Ti2TaNi2Al5 [P4/mbm], neutral point defect Al_{Ti}, supercell size: 40 atoms / HSE / density of states within about 0.4 eV of the Fermi level: 0.443 states/eV per atom
Sc4IrCu2Al [R-3m], point defect Pd_{Cu}, on 1 of 8 sublattice sites / r²SCAN / density of states within about 0.4 eV of the Fermi level: 0.562 states/eV per atom
CaY2ZrP4 [P2/m], neutral Y vacancy (site 1 of 2), 32-atom cell / HSE / density of states within about 0.4 eV of the Fermi level: 0.259 states/eV per atom
Ba2CuO3 [Immm] / HSE / density of states within about 0.4 eV of the Fermi level: 0.100 states/eV per atom
YGeBi [Cmcm], neutral point defect V_{Bi}, supercell size: 30 atoms / LDA (remark: doubtful) / density of states within about 0.4 eV of the Fermi level: 0.374 states/eV per atom
cubic Laves phase NbCo2, point defect Lu_{Nb}, on 1 of 8 sublattice sites / GGA-PBEsol / density of states within about 0.4 eV of the Fermi level: 1.442 states/eV per atom / spin polarisation near the Fermi level: -5.34 % / net spin moment of the cell: 3.454 μB / largest spin moment on one atom: 0.236 μB
La2YSb2 [P4/mbm], neutral point defect V_{La}, supercell size: 30 atoms / optB88-vdW / density of states within about 0.4 eV of the Fermi level: 0.861 states/eV per atom
Cu12GaGe3 [Fmm2] / r²SCAN / density of states within about 0.4 eV of the Fermi level: 0.271 states/eV per atom
CaPd4In2Sn [R-3m] / r²SCAN / density of states within about 0.4 eV of the Fermi level: 0.324 states/eV per atom
PdNi5Se8 [F-43m] / r²SCAN / density of states within about 0.4 eV of the Fermi level: 0.578 states/eV per atom
B2 cobalt aluminide, point defect Pb_{Co}, on 1 of 16 sublattice sites / GGA-PBEsol / density of states within about 0.4 eV of the Fermi level: 0.539 states/eV per atom / spin polarisation near the Fermi level: 13.46 % / net spin moment of the cell: 3.731 μB / largest spin moment on one atom: 0.314 μB
Pd6SnBi2 [Cm], point defect Al_{Sn}, on 1 of 4 sublattice sites / optB88-vdW / density of states within about 0.4 eV of the Fermi level: 0.410 states/eV per atom
La2Ag3Zn4In [P-4m2], neutral point defect La_{Ag} (4-fold site), supercell size: 30 atoms / r2SCAN+SOC / density of states within about 0.4 eV of the Fermi level: 0.632 states/eV per atom
CuIn2 [I41/acd], neutral point defect V_{In} (11-fold site), supercell size: 24 atoms / r2SCAN+D3(BJ) / density of states within about 0.4 eV of the Fermi level: 0.315 states/eV per atom
Ca2CuFeO3Se [P4/nmm] / r²SCAN / density of states within about 0.4 eV of the Fermi level: 0.145 states/eV per atom / spin polarisation near the Fermi level: -41.18 % / shear modulus (Hill average): 52.05 GPa / Young's modulus (Hill average): 132.5 GPa / elastic constant C11: 178.9 GPa / elastic constant C12: 74.77 GPa
MnAl6 [Cmcm], point defect Pd_{Mn}, on 1 of 6 sublattice sites / TPSS / density of states within about 0.4 eV of the Fermi level: 0.315 states/eV per atom